Fe8Ga7BTe8O48 [P3], (10-10) surface; r2SCAN; surface energy 1.0 J/m^2
ZnIr5Sc2B2 [P4/mbm], (110) face, another cut; r2SCAN; surface energy 2.3 J/m^2
VTaC [P3m1], (01-11) face; r2SCAN; surface energy 2.6 J/m^2
TiMn2O4 [P4322], (110) face; r2SCAN+U; surface energy 1.0 J/m^2
Al3ZnZr2 [R-3m], (12-32) face; r2SCAN; surface energy 1.9 J/m^2
Sn2ZnAs3 [Cc], (001) face; r2SCAN; surface energy 0.1 J/m^2
grattarolaite (Fe3O3(PO4)) [R3m], (02-21) surface; r2SCAN+U (remark: may be polar); surface energy 1.4 J/m^2
hcp Sc, (20-21) face; r2SCAN; surface energy 1.3 J/m^2